Simulation summary

| compound | symmetry | case | measured | method | remark | birefringence (extraordinary less ordinary index) |
|---|---|---|---|---|---|---|
| rhombohedral InN2Sc | R-3m, no. 166 | +1.6% (0001) biaxial strain | - | PBEsol | doubtful | -0.124 |
| tetragonal BaO3Ti | - | - | size of the birefringence 0.055 (tetragonal, single crystal, 298 K, negative, n_c - n_a = -0.055) | PBEsol | doubtful | -0.134 |